| Compound | Symmetry | System | Theory | Remark | Result |
|---|---|---|---|---|---|
| rhombohedral In₅Bi intermetallic | R32 | neutral indium vacancy (V_In) (next to 3 Bi and 9 In), 24-site supercell, μ_In at the In-rich limit | HSE06 | doubtful: it includes the strain energy of another functional's geometry | defect formation energy 0.21 eV |
| orthorhombic BaCaAg₂SeTeF₂ | Imm2 | - | PBEsol | - | formation energy -1.96 eV atom⁻¹ |